Calculated properties

Task: estimate the PET-OMat-S (machine-learned potential) result for rhombohedral Fe2SeTe (space group R-3m, rhombohedral).
Answer: shear modulus (Hill average) 45.50 GPa, Young's modulus (Hill average) 122.4 GPa, Poisson's ratio (Hill average) 0.345, longitudinal speed of sound in a polycrystal 4.902 km/s, transverse speed of sound in a polycrystal 2.381 km/s and elastic Debye temperature 313.1 K

Task: estimate the PET-OMat-S (machine-learned potential) result for Mn4N (space group Pm-3m).
Answer: shear modulus (Hill average) 121.7 GPa, Young's modulus (Hill average) 301.7 GPa, elastic constant C11 395.6 GPa, elastic constant C12 92.10 GPa, elastic constant C44 104.9 GPa and Poisson's ratio (Hill average) 0.240

Q: What does MACE-MPA-0 (machine-learned potential) give for monoclinic O4SiSn (space group P2_1, monoclinic)?
A: The shear modulus (Hill average) is 29.38 GPa, the Young's modulus (Hill average) is 67.24 GPa, the Poisson's ratio (Hill average) is 0.144, the longitudinal speed of sound in a polycrystal is 4.366 km/s, the transverse speed of sound in a polycrystal is 2.814 km/s and the elastic Debye temperature is 367.1 K.

Q: What does PET-OMat-S (machine-learned potential) give for cubic Cd2LiRu (space group Fm-3m, cubic)?
A: The shear modulus (Hill average) is 30.85 GPa, the Young's modulus (Hill average) is 82.72 GPa, the elastic constant C11 is 102.5 GPa, the elastic constant C12 is 78.47 GPa, the elastic constant C44 is 56.88 GPa and the Poisson's ratio (Hill average) is 0.341.